DFT results

ordered Si₂Ge₀.₅Sn₀.₅C (space group Pm), +4.5% biaxial (100) strain at constant perpendicular cell length
functional: GFN1-xTB (tight binding)
calculated band gap: 0.00 eV

Zn₂HfSnN₄ (space group Pc), under uniaxial strain of +1.5% in the [010] direction
functional: HSEsol
calculated band gap: 2.31 eV

Zn3InAlO6 (space group R3m)
functional: r2SCAN
calculated band gap: 1.85 eV

NaLaHfZrO₆ (space group I4̄)
functional: SCAN
calculated band gap: 4.39 eV

InBPAs (space group P3m1), (101̄0) in-plane biaxial strain of +0.8%
functional: PBEsol
calculated band gap: 0.00 eV

Fe₂Co₃Ni₃ (space group P4mm), under uniaxial strain of -1.5% in the [110] direction
functional: PBEsol
calculated band gap: 0.00 eV

w-BN (space group P6₃mc), (0001) in-plane biaxial strain of -1.2%
functional: PBE
calculated band gap: 5.11 eV
measured: unstrained BN (hexagonal, P63/mmc): band gap = 6.4 eV (approximate)

rorisite (CaFCl) (space group P4/nmm)
functional: HSE06@PBE
calculated band gap: 7.40 eV